Within r2SCAN+rVV10, the reaction O-AlMe2* + N2O → O-AlMe(OMe)* + N2 (oxidant's insertion; following O-H* + AlMe3 → O-AlMe2* + CH4; the grafted Al is bonded to one O and one OH of the surface) on SiO<sub>2</sub>(101) surface (α-cristobalite) bearing 4.9 OH/nm² as single silanols (surface cell area 1.63 nm²) is found to have a ZPE contribution to the surface reaction barrier E<sub>a</sub>, referenced to the adsorbed reactant of -0.08 eV, a zero-point energy correction to the transition-state energy relative to the separated reactants of -0.06 eV, a ZPE(adsorbed state before reaction) − ZPE(separated reactants) of 0.02 eV and a ZPE(separated products) − ZPE(separated reactants) of 0.02 eV. Within r2SCAN+rVV10, the reaction SiH2(g) + CH3* → CH2(SiH3)* (insertion in a surface bond) at a surface C atom at a step's edge on otherwise H-covered 4H-SiC(0001) with bilayer steps (a neighbouring C bears H, 2.62 nm² cell) is found to have a ZPE contribution to the surface reaction barrier E<sub>a</sub>, referenced to the adsorbed reactant of -0.09 eV. Within r2SCAN+rVV10, the reaction GaCH3(g) + H* → GaH(CH3)* (insertion in a surface bond) at a surface Si atom on H-terminated Si(001)-(2×1) (2.36 nm² surface cell) is found to have a zero-point vibrational energy (ZPVE) correction to the barrier from the adsorbed state of -0.01 eV, a zero-point energy correction to the transition-state energy relative to the separated reactants of 0.02 eV, a change in zero-point energy upon adsorption, before any reaction of 0.04 eV and a zero-point correction to the reaction energy (from the separated reactants to the product) of 0.05 eV. The reaction Sc (adatom) + Ga (top layer) → Sc (top layer) + Ga (adatom) (an adatom's exchange into the top layer) on clean (11-20) face of GaN (surface cell area 1.14 nm²) was studied in r2SCAN+rVV10, where its zero-point correction to the activation barrier (from an intermediate) equals -0.01 eV and its change in the calculated reaction energy on including ZPE equals 0.02 eV.